Calculated properties

ωB97X-D3(BJ) predicts that the gas-phase ligand-exchange reaction RhHCl2 + AlH3 → RhH2Cl + AlH2Cl has a ΔSr(T = 298 K, P = 1 bar) of -0.5 J/(mol K) and a ΔZPE_rxn of 8.2 kJ mol⁻¹.
r²SCAN gives the B_Si-Si_Hf associate in hafnium orthosilicate (#141) (lowest-energy configuration for each charge state) (remark: the pair may not be bound; not checked against measurements) a relaxation volume for q = -3, EF at the VBM of 6.1 Å3, a relaxation volume in charge state -3 with the Fermi level at the conduction band minimum of -5.9 Å3, a biaxial strain coefficient of the formation energy ((001) plane, tensile strain positive) in charge state -3, Fermi energy at the valence-band maximum of -128 meV/%, a strain derivative of the defect formation energy for uniaxial stress along [100] (tensile strain positive), charge state -3, EF at the VBM, minimum over defect orientations of -61 meV/% and a max ∂E_form/∂ε for [100] uniaxial stress, tension positive, maximum taken over orientations, charge state q = -3, εF = VBM of -60 meV/%.
G0W0@ωB97X-D3(BJ)//ωB97X-D3(BJ) predicts that gaseous SbH2(OSiMe3) (name: dihydrido(trimethylsiloxo)antimony) (remark: not checked against measurements) has an EB of occupied level 2 (numbered from the HOMO, degenerate levels grouped) of 10.3 eV, an EB of occupied level 3 (numbered from the HOMO, degenerate levels grouped) of 10.5 eV, an EB of occupied level 4 (numbered from the HOMO, degenerate levels grouped) of 11.6 eV, an EB of occupied level 5 (numbered from the HOMO, degenerate levels grouped) of 12.4 eV, an EB of occupied level 6 (numbered from the HOMO, degenerate levels grouped) of 12.9 eV and an EB of occupied level 7 (numbered from the HOMO, degenerate levels grouped) of 13.1 eV.
r²SCAN predicts that Cl interstitial in 2:1:2 (In:Ga:Zn) amorphous In-Ga-Zn oxide (remark: a learned potential made the glass; not checked against measurements; a lower hop is often missed; one hop doesn't show how mobile it is) has a site-to-site standard deviation of the lowest single-hop migration barrier of Cl in charge state -1 of 0.41 eV.
PW6B95-D3(BJ)//ωB97X-D3(BJ) (ωB97X-V for some structures) gives the reactant complex of the gas-phase addition MoO2(acac)2 + BCl3 → MoO(BCl2O)(acac)2Cl (singlet; acac: acetylacetonate) (remark: not checked against measurements) a ΔH_298 with respect to the isolated reactants of -83.0 kJ mol⁻¹.
GGA-PBEsol predicts that the band of the bend of NH bonded to Hf and N (mixed with the rock of CH3 bonded to N; the higher in wavenumber of 2 such; one mode per cell) at the reacting site after the step O-HfCl3* + Me2NNH2 → O-HfCl2(NHNMe2)* + HCl (earlier: HfCl4 binds at O-H and loses Cl as HCl) on hydroxylated α-cristobalite SiO2(101) (single silanols, 4.9 OH/nm²) (in-plane cell area of 1.6 nm²) (remark: such values missed their lab check in r2SCAN+rVV10; the product may have lower forms) has a harmonic vibrational frequency of 1244 1/cm.
r²SCAN gives the B_Si-Mg_Si associate in 4H-silicon carbide (4H polytype, charge -1, C1 symmetry, local vibrational mode: the highest of 3, mostly of atoms other than the defect's B, in a phonon gap) (remark: its lab check passed, but had no case like this; the ground state's spin is unsure) a harmonic frequency of 706 1/cm, a harmonic vibrational frequency with the defect's ¹¹B replaced by ¹⁰B of 709 1/cm and a harmonic wavenumber for ¹²C → ¹³C isotopic substitution at a site 1.76 Å from the B atom of the defect of 697 1/cm.
r2SCAN-D4/SMD//B3LYP-D4 with no outer waters and a literature proton hydration energy predicts that [Ru(C6H4O2)2(H2O)2]⁻ = [Ru(C6H4O2)2(OH)(H2O)]²⁻ + H⁺ (aqueous) (ligand, in any protonation state: catecholate) (remark: the same calculation in ωB97M-V/SMD missed its lab check; the method's mean absolute error on like measurements is 4.0 log units) has an acid ionization constant (pK_a) at 25 °C of 10.8.
r²SCAN gives the Al-N pair (Al on Ru's site and interstitial N) in ruthenium metal (#194) (cell with 96 lattice sites, defect–defect distance 4.53 Å, 1 bridging host atom, N 6-fold coordinated to Ru) a d_min(N-Ru) of 1.98 angstrom.
r²SCAN gives interstitial H (charge -1; with two electrons trapped on metals) in amorphous In-Ga-Zn oxide (In:Ga:Zn = 2:3:1) (remark: not checked against measurements; a learned potential made the glass; with the core hole its sign may differ; some sites may ionize in a larger cell; some sites aren't minima in HSE06; some sites include a lasting rearrangement of the glass; most sites are probably less stable than at charge +1) a 1σ spread over 34 sites of the initial-state O 1s core-level shift, site-averaged over non-hydroxyl O atoms within 4 Å of the defect, relative to those atoms without the defect of 0.10 eV.
r²SCAN gives Br trapped at a vacancy of Co in cobalt aluminide (#221) (Br with 8 Al and 6 Co neighbors, including Co vacancy formation, chemical potentials from gaseous Br2 for Br and the pure element for Co) (remark: not checked against measurements; run without spin, though r2SCAN would give the crystal moments) a dissolution energy neglecting zero-point vibrations of 6.16 eV and a ZPE-corrected solution energy of 6.18 eV.
r²SCAN gives a Ge vacancy near the SiO2/strained Si0.75Ge0.25(110) interface (in-plane lattice parameter of Si) (2.8 Å deep in Si0.75Ge0.25, measured from interface 1, 4-fold coordinated by Si) (remark: one site in one model; the defect moves or rebonds away from this site; its rebonding leaves an atom further out short of a bond; not converged with the cell's size; the same calculation in HSE06 missed its lab check) an ε(-1/-3) − E_VBM, Si0.75Ge0.25 of 0.52 eV.